Simulation summary

We ran PBEsol on rescaled r²SCAN geometries on the interstitial-interstitial C–O complex in copper (Fm-3m) (108-site cell, d(C–O) = 3.75 Å, 1 host neighbor in common, CN(C–Cu) = 6, CN(O–Cu) = 6) (remark: not checked against measurements) and found that its binding energy (positive if they attract) is 0.100 eV.

When the elementary step cyclo[CH2CH2CH2CHCH]* ⟶ cyclo[CH2CH2CHCHCH]* + H* on the Ru/Si-terminated (110) facet of RuSi in the CsCl structure is calculated with RPBE//rev-vdW-DF2, the energy of the transition state relative to the gas-phase reactant is 1.23 eV.

When aluminum (Fm-3m) is calculated with PBEsol on rescaled r²SCAN geometries, the bulk density of states at the Fermi level is 0.405 states/(eV atom).

We ran PBE0-D3(BJ)//ωB97X-D3(BJ) on the RhF5 + F⁻ channel of DEA to gaseous RhF6 (remark: not checked against measurements) and found that its thermochemical threshold energy at 0 K is -1.29 eV.